hybrid DFT (HSE06) gives the (110) surface of TaNbGe4 in C2/m (9.4 Å film) (remark: doubtful: it includes the strain energy of another functional's geometry) a surface energy of 1.81 J/m2.
DFT (PBEsol) predicts that a (110) slab of tetragonal CoCrTi2 in P4/mmm (4.2-Å-thick slab) has a surface energy of 2.34 J/m2.
vdW-DF-C09 gives the (10-11) surface of Hf2CN4 in P-3m1 (8.5 Å film) a surface energy of 1.21 J/m2.
MACE-MPA-0 (machine-learned potential) predicts that a (10-11) slab of rhombohedral In4Rh2Ir in R-3m (3.8-Å-thick slab) has a surface energy of 1.00 J/m2.
SOGGA gives a (100) slab of tetragonal Al2Y4O in I4/mmm (6.8-Å-thick slab) (remark: doubtful: it includes the strain energy of another functional's geometry) a surface energy of 1.22 J/m2.
DFT (r2SCAN) gives a (110) slab of tetragonal In3Hf5 in P4/mmm (6.5-Å-thick slab) a surface energy of 1.67 J/m2.
PBEsol+D3(BJ) predicts that a (100) slab of tetragonal AuAsO4 in I-4 (9.0-Å-thick slab) (remark: doubtful: it includes the strain energy of another functional's geometry) has a surface energy of 0.49 J/m2.
hybrid DFT (HSE06) gives the (10-11) surface of PtAg2 in P-3m1 (9.2 Å film) (remark: doubtful: it includes the strain energy of another functional's geometry) a surface energy of 1.28 J/m2.
GAM predicts that a (100) slab of tetragonal CaCs2Cl2I2 in I4/mmm (8.1-Å-thick slab) (remark: doubtful: it includes the strain energy of another functional's geometry) has a surface energy of 0.20 J/m2.
TM gives a (110) slab of tetragonal Ni3PtCo in I4mm (7.3-Å-thick slab) (remark: doubtful: it includes the strain energy of another functional's geometry) a surface energy of 2.65 J/m2.
DFT (LDA) predicts that a (100) slab of tetragonal chromium(III) phosphide in I41md (10.5-Å-thick slab) (remark: doubtful: it includes the strain energy of another functional's geometry) has a surface energy of 3.03 J/m2.
hybrid DFT (HSE06) gives the (001) surface of Ta2W in I4/mmm (19.5 Å film) (remark: doubtful: it includes the strain energy of another functional's geometry) a surface energy of 2.79 J/m2.